Simulation summary

Cleavage through a sheet of As on Si sites in the (111) plane of Si (Fd-3m) (7.8 As per nm² or 1 per primitive cell of the plane, neutral cell, cut between atomic planes 2.36 Å apart) was studied in r2SCAN (remark: the guests' form in the crystal is probably only metastable), where its rigid separation energy (at a rigid opening of 0.25 Å) equals 0.138 J/m², its rigid separation energy (at a rigid opening of 0.45 Å) equals 0.262 J/m², its rigid separation energy (at a rigid opening of 0.65 Å) equals 0.366 J/m², its rigid separation energy (at a rigid opening of 0.9 Å) equals 0.464 J/m², its rigid separation energy (at a rigid opening of 1.4 Å) equals 0.549 J/m² and its rigid separation energy (at a rigid opening of 2.2 Å) equals 0.600 J/m². Within DD-PBE0 on HSE06 geometries, the germanium-sulfur pair (Ge<sub>Al</sub>–S<sub>N</sub>) in w-aluminum nitride (charge +1, spin 1/2, about Cs symmetry, nucleus: S with 3 Al at 2.23 to 2.27 Å and 1 Ge at 2.34 Å, part of the defect, 2.34 Å from the atom with the most spin) (remark: this charge is never the stable one; the isotropic part lacks core polarization) is found to have an isotropic ³³S hyperfine coupling a of -0.60 MHz and an axial ³³S hyperfine coupling b (A∥ = a + 2b) of -0.32 MHz. Al_Zn-doped MgZnO<sub>2</sub> (Pmc21) at 12.5% site fraction, 2.6×10²¹ Al/cm³ (ordered alloy, neutral dopants in a periodic supercell, undoped r2SCAN lattice parameters, without SOC) was studied in r2SCAN (remark: not checked against measurements), where its Fermi level above the conduction band edge (undoped host with as many electrons in rigid bands) equals 1.563 eV and its density of states at the Fermi level (undoped host with as many electrons in rigid bands) equals 3.4e+21 per eV per cm³. the reaction CHCHCHCCH* → CHCHCH* + CHC* on Al-terminated NiAl(100) was studied in RPBE//rev-vdW-DF2 (remark: not checked against measurements), where its reaction energy (each species adsorbed separately) equals 0.02 eV.